Computed values

Crystal & Symmetry & System & lab value & Method & Remark & Calculated band-gap energy [eV] \\
\hline
Al2Zr & P6222 & - & Al2Zr (P63/mmc): band gap = 0 eV (a metal, no gap) & HSE06 & - & 0.00 \\
FeNiTe & P-3m1 & - & - & SOGGA & - & 0.00 \\
Sn2Cd2S3Se & R-3m & - & - & TASK & - & 0.48 \\
Sn2Co4CuMn & P4/mmm & biaxially strained by -0.75% in the (001) plane & - & HISS & doubtful: it relaxed to a cell whose proportions differ from the given one's by over 8% & 0.00 \\
Li2Ge4O9 & Pca21 & - & - & HSE06 & - & 4.91 \\
Hf2CAs & P63/mmc & +1% biaxial strain in the (0001) plane & - & HISS & - & 0.00 \\
P & R-3m & - & P (A17, Cmce): band gap = 0.3 eV & HSE06+D3(BJ) & - & 0.00 \\
Al4Zn4CaSrN8 & P1 & - & - & PBEsol & - & 1.81 \\
Mg2PdO4 & Cmmm & - & - & r2SCAN & - & 1.94 \\
TaPb2ScO6 & P4/mmm & using the ScPb2VO6 cell parameters & - & PBEsol & - & 1.65 \\
LiNb13O33 & C2/m & +1.5% shear strain between [100] and [010] & - & HSE06 & doubtful: the cells may differ in a second way, such as a distortion that only some of them made, so their differences needn't come from the stated change & 3.33 \\
Cu2GeSSe2 & Cmc21 & - & - & HSE06 & - & 1.01 \\
Pd2Mg & Pnma & - & - & LDA & - & 0.00 \\
Ag3K2FrSb2 & R-3m & - & - & HSE06 & - & 1.67 \\
SnIn3Cu12 & P4/mmm & - & - & vdW-DF2 & - & 0.00 \\
SnGe4S2Te3 & Cm & - & - & mBEEF & - & 0.33 \\
BiSbO2Se & Cmmm & - & - & evGW0@r2SCAN & - & 0.37 \\
CoPd4Sn5 & P4/mmm & - & - & WC & - & 0.00 \\
In3Fe2 & P-3m1 & biaxially strained by -1% in the (0001) plane & - & HSE06 & - & 0.00 \\
CuVTe2 & P21/m & 90° spin spiral & - & HSE06 & - & 0.00 \\
wolframite WNiO4 & - & under an applied pressure of 2 GPa & WNiO4 (wolframite, P2/c) at ambient pressure: band gap = 2.97 eV & PBEsol+DMFT & - & 3.04 \\
AgNb3 & Pm-3n & - & AgNb3 (phase not stated): band gap = 0 eV (a metal, no gap) & rSCAN & - & 0.00 \\
Zr5Bi & Cmmm & - & - & r2SCAN+D3(BJ) & - & 0.00 \\
L12 Mn3Ge & - & (111) biaxial strain, ε∥ = +1.6%, ε⊥ = 0 & unstrained Mn3Ge (phase not stated): band gap = 0 eV (a metal, no gap) & PBEsol & - & 0.00 \\
Hf2MnIr2NiAl2 & P-4m2 & - & - & PBEsol+DMFT & - & 0.00 \\
Ca2OsBiO6 & R-3 & -1% biaxial strain in the (0001) plane & - & HSE06 & - & 1.65 \\
AlGa4P2As3 & Imm2 & - & - & HSE12s & - & 2.00 \\
SeS & P1 & - & - & HSEsol & - & 2.55 \\
SnZnSb2 & I-42d & uniaxial strain ε = +1.6% along [110] & unstrained SnZnSb2 (chalcopyrite, I-42d): band gap = 0.4 eV (298 K) & HSE06 & - & 0.40 \\
PbGe2SeTe2 & I4/mmm & - & - & HSE06 & - & 0.81 \\
Pb2RbCsBr6 & P4/mmm & +3.6% [110]/[001] shear strain & - & HSE06 & - & 2.26 \\
Ni4Pd5 & Immm & uniaxial strain ε = +2% along [100] & - & EV93 & - & 0.00 \\